Simulation summary

CaAgBiS3 (P21/m, #11) by DFT (r2SCAN) → ΔE(VB1–VB2) 0.17 eV
AgCu4F8 (C2/m) by r2SCAN+U → V_zz at the Ag nucleus 2.61 ×10²¹ V/m², asymmetry parameter of the electric field gradient at Ag 0.99
LaPdGaN (P4/nmm, #129) by DFT (r2SCAN) → mean Bader basin volume V_Bader of La 20.8 Å³, mean Bader basin volume V_Bader of Pd 19.6 Å³, mean Bader basin volume V_Bader of Ga 13.9 Å³, mean Bader basin volume V_Bader of N 15.9 Å³
SnSiS3 (P21/c, #14) by r2SCAN+rVV10 → elastic modulus c44 23.0 GPa, elastic modulus c55 18.8 GPa, elastic modulus c66 14.4 GPa, elastic modulus c15 -2.9 GPa, elastic modulus c25 2.8 GPa, elastic modulus c35 -12.7 GPa
CuCo4GaS8 (F-43m, #216) by hybrid DFT (HSE06) → calculated smallest direct gap 2.33 eV, calculated energy gap including spin-orbit interaction 1.57 eV
ScHf4NbSi4 (P4/m, #83) by DFT (r2SCAN) → calculated energy gap including spin-orbit interaction 0.00 eV
Na3NdEr2Te6 (C2/m, #12) by hybrid DFT (HSE06) (remark: 4f levels left out) → calculated band gap 1.8 eV
Zr4VFe5 (P4/mmm, #123) by DFT (r2SCAN) (remark: metallic, and in good metals electrons carry most of the heat) → ratio of bulk modulus to shear modulus 2.11, v_l 5.08 km s⁻¹, transverse wave speed c_T 2.73 km s⁻¹, Debye velocity 3.05 km s⁻¹, Debye temp. 362 K, κ_L,min 0.93 W m-1 K-1
KBr·H2O (Pmma, #51) by r2SCAN+rVV10 → atomic volume 20 Å3/atom
La2Rh2Cd (P4/mbm, #127) by DFT (r2SCAN) → reflectance at 450 nm 56 %, reflectance at 550 nm 56 %, reflectance at 633 nm 58 %, reflectance at 650 nm 59 %
Zr2IrCu (Pmc21, #26) by DFT (r2SCAN) → bare conduction-electron plasma energy E_p 2.93 eV, smallest principal Drude plasma energy ħω_p 2.23 eV, lowest-energy plasmon 14.46 eV, fraction of incident sunlight absorbed by an opaque specimen 43 %, light transmittance τ_v of a 10 nm layer 23 %, width of the hyperbolic region 0.00 eV
SrCa3Ag4 (Pmm2) by DFT (r2SCAN) → bulk modulus 36 GPa
Rb3Mg2PaO6 (C2/m, #12) by DFT (r2SCAN) → conduction-band density-of-states effective mass 14 m₀, effective density of states in the conduction band at 300 K 1.3e+21 cm^-3, gap to the next-higher conduction band 0.52 eV, effective mass (holes) 2.1 m₀, density of states effective mass of holes 2.6 m₀, effective density of states at the valence band edge at 300 K 1e+20 cm^-3
NaSmCoWO6 (P21) by r2SCAN+U → absolute value of the nuclear quadrupole coupling constant of cobalt 100 MHz, highest pure quadrupole resonance frequency of cobalt 21.5 MHz, V_zz at the W nucleus 8.05 ×10²¹ V/m², asymmetry parameter of the electric field gradient at W 0.45
RuAl6 (Cmcm, #63) by DFT (r2SCAN) → L* value 82, CIE 1976 a* coordinate -1, b* coordinate in CIELAB colour space 0.00, C*_ab 1
Cu2MnSb (P4/mmm, #123) by DFT (r2SCAN) → average interband contribution to Im(ε) in the 800–2500 nm range 40